DFT results

Within r2SCAN meta-GGA, SrPd2S4 (space group P21/m) is found to have a 46 component of the elastic stiffness tensor in Voigt notation of -10.4 GPa.
Within r2SCAN meta-GGA, RuBa3O6 (space group P21/c) is found to have a dE_g/dP of -5.9 meV/GPa, a calculated V(dE_g/dV) of 0.57 eV, a calculated change in the smallest direct energy gap per unit volumetric strain of 0.50 eV, a fractional change in magnetic moment per fractional change in volume of 0.17 and a K of 95.5 GPa.
CrLa3N5 (space group I4/mcm) was studied in r2SCAN meta-GGA, where its B_0 equals 141 GPa.
Within r2SCAN meta-GGA, Pd5V (space group Cmmm) is found to have a number of 3d electrons per vanadium atom in filled states of 3.6, a band center ε_3d − E_F of occupied V states of -2.02 eV, a number of 4d electrons per palladium atom in filled states of 9.3 and a band center ε_4d − E_F of occupied Pd states of -2.90 eV.
Within r2SCAN meta-GGA, GaIr6Ru (space group P4/mmm) is found to have a CIE L* of 89, an a* value of -1, a CIE 1976 b* coordinate of 2 and a CIELAB chroma C* of 2.
Y2CSe (space group P63/mmc) was studied in r2SCAN + SOC, where its SOC-induced valence-band spin splitting equals 0.00 meV, its spin-splitting parameter α of the valence band equals 0.00 eV Å, its magnitude of the conduction-band spin splitting equals 0.00 meV and its k-linear conduction-band spin-splitting coefficient equals 0.00 eV Å.
Within r2SCAN+U+rVV10, TlMnFeCl5 (space group P-1) is found to have a hole effective mass at 28° from the normal to the ac plane of 2.9 mₑ, an effective mass of holes in a direction inclined at 6° to [11−1] of 3.9 mₑ and a hole effective mass at 21° from the a* axis of 5.9 mₑ.
Within r2SCAN+U, Mn4MgSi8O22 (space group P-1) is found to have an enthalpy of formation of -2.8 eV/atom.
Ir2ZrY2 (space group Immm) was studied in r2SCAN meta-GGA, where its minimum Ir–Ir interatomic distance equals 2.60 Å, its first-neighbor distance r(Zr–Ir) equals 2.66 Å and its first-neighbor distance r(Y–Ir) equals 3.06 Å.
Within r2SCAN meta-GGA, Ba2EuAs2O8 (space group R-3m) is found to have an effective mass of conduction electrons within the a–b plane of 0.43 mₑ and an electron m* (∥ c) of 0.42 mₑ.
TaAcON2 (space group P1) was studied in r2SCAN meta-GGA, where its number of 6d electrons per actinium atom in filled states equals 1.1, its Ac 6d-band center vs. VBM (occupied states) equals -3.15 eV, its number of 5f electrons per actinium atom in filled states equals 0.4, its Ac 5f-band center vs. VBM (occupied states) equals -2.57 eV, its number of 5d electrons per tantalum atom in filled states equals 2.5 and its Ta 5d-band center vs. VBM (occupied states) equals -3.74 eV.
Within r2SCAN meta-GGA, Ta2AuAgS4 (space group P-3m1) is found to have a B_0 of 111 GPa.
Within r2SCAN meta-GGA, K2GeF6 (space group P-3m1) is found to have a B_0 of 34 GPa.
ReHo2B6 (space group Pbam) was studied in r2SCAN meta-GGA, where its minimum B–B interatomic distance equals 1.73 Å, its first-neighbor distance r(Re–B) equals 2.35 Å and its first-neighbor distance r(Ho–B) equals 2.59 Å.
Within r2SCAN+rVV10, Zr6Ba2PCl17 (space group I4/m) is found to have a magnetic moment per atom of 0.0 μB/atom.
YPdAg2 (space group I4/mmm) was studied in r2SCAN meta-GGA, where its reflectance dip wavelength equals 440 nm and its reflectance at the dip minimum equals 45 %.
Na3GaF6 (sodium hexafluorogallate) (space group R-3) was studied in r2SCAN + SOC, where its SOC-induced valence-band spin splitting equals 0.00 meV, its spin-splitting parameter α of the valence band equals 0.00 eV Å, its magnitude of the conduction-band spin splitting equals 0.00 meV and its k-linear conduction-band spin-splitting coefficient equals 0.00 eV Å.
ordered Mg0.5Cd0.5Te (space group Pmc21) was studied in r2SCAN+rVV10, where its average net Bader charge per Mg atom equals 1.60 e, its average net Bader charge per Cd atom equals 0.62 e and its average net Bader charge per Te atom equals -1.11 e.
Within r2SCAN meta-GGA, Rh4B3 (space group R-3m) (remark: metallic, and in good metals electrons carry most of the heat) is found to have a B/G of 2.90, a longitudinal wave speed c_L of 6.38 km s⁻¹, a transverse wave speed c_T of 3.10 km s⁻¹, a mean acoustic wave velocity of 3.48 km s⁻¹, a Debye temp. of 467 K and a κ_min of 1.4 W/m-K.
RbK2TlI4 (space group P2/m) was studied in r2SCAN+rVV10, where its number of 6p electrons per thallium atom in filled states equals 0.9, its number of 5p electrons per iodine atom in filled states equals 5.6 and its I 5p-band center vs. VBM (occupied states) equals -0.97 eV.
Cr3Ba5O12F (space group P63) was studied in r2SCAN+U, where its number of 2p electrons per fluorine atom in filled states equals 5.7 and its F 2p-band center vs. VBM (occupied states) equals -4.60 eV.
Within r2SCAN+U, CuMoO4 (copper molybdate) (space group P2/c) is found to have a largest magnetic moment from the spin density integrated over an atomic sphere of 0.73 Bohr magnetons.
Within r2SCAN meta-GGA, CaPd3Ge (space group P4mm) is found to have a zz component of the Ca electric-field-gradient tensor in its principal axis system of 0.82 ×10²¹ V/m², an EFG asymmetry (Ca) of 0.00, a magnitude of e²qQ/h at the Ca site of 0.809 MHz, a highest pure quadrupole resonance frequency of calcium of 0.173 MHz, a zz component of the Ge electric-field-gradient tensor in its principal axis system of -8.54 ×10²¹ V/m² and an EFG asymmetry (Ge) of 0.00.
Within r2SCAN meta-GGA, Zr2ScAs (space group Cmcm) is found to have a 11 component of the elastic stiffness tensor in Voigt notation of 167 GPa, a 12 component of the elastic stiffness tensor in Voigt notation of 48.3 GPa, a 13 component of the elastic stiffness tensor in Voigt notation of 89.7 GPa, a 22 component of the elastic stiffness tensor in Voigt notation of 147 GPa, a 23 component of the elastic stiffness tensor in Voigt notation of 70.8 GPa and a 33 component of the elastic stiffness tensor in Voigt notation of 175 GPa.
IrNiLiO4 (space group Imma) was studied in r2SCAN+U, where its atomic volume equals 11 Å3/atom.
SrRaBr4 (space group R-3m) was studied in r2SCAN+rVV10, where its number of 4p electrons per bromine atom in filled states equals 5.8 and its Br 4p-band center vs. VBM (occupied states) equals -1.27 eV.
Ru2MgGe2 (space group P4/mbm) was studied in r2SCAN meta-GGA, where its average Bader volume of Mg equals 5.8 Å^3, its average Bader volume of Ru equals 19.2 Å^3 and its average Bader volume of Ge equals 15.0 Å^3.
Within r2SCAN+rVV10 shifted to the HSE06 gap, NpAgLiCl6 (space group P-31c) is found to have a RI (long-wavelength limit) of 1.90, an optical permittivity ε_opt of 3.60, an index of refraction at 589 nm of 1.96, a long-wavelength birefringence of 0.012, a 589 nm birefringence of 0.012 and an Abbe number V_d of 17.
Within r2SCAN meta-GGA, YCu4P3 (space group P4/nmm) is found to have an atomic volume of 15 Å3/atom.
Within r2SCAN meta-GGA, BiRh2Ca2 (space group C2/c) is found to have a plasma energy of 2.48 eV, a √⟨v_F²⟩ of 4.32 ×10⁵ m/s, a bulk resistivity × electron mean free path of 37.8 ×10⁻¹⁶ Ω m², a minimum plasma frequency of 1.76 eV, a maximum plasma frequency of 3.29 eV and a product of resistivity and electron mean free path along the most favourable axis of 24.4 ×10⁻¹⁶ Ω m².
Al3Mg6Ba (space group P21/c) was studied in r2SCAN meta-GGA, where its enthalpy of formation equals -0.1 eV/atom.
PtYAsO (space group P4/nmm) was studied in r2SCAN meta-GGA, where its Fermi-level density of states equals 0.37 per eV per atom.